Within ωB97M-V/SMD//B3LYP-D4, the aqueous cleavage of the Ge-Si bond of GeH2(OH)-SiH3 (a cluster model of SiGe) by HF (3 further explicit waters, etchant at 1 mol/L, direct path with no adduct) (remark: this method missed its lab check) is found to have an electronic energy of the pre-reaction complex with respect to the separated reactants of -31.8 kJ mol⁻¹, an electronic energy of the transition state relative to the separated reactants (Ge-F forms, Ge-Si breaks and 4 H transfers) of 118.8 kJ/mol and a ΔE_elec of the product complex vs. separated reactants of -60.5 kJ mol⁻¹.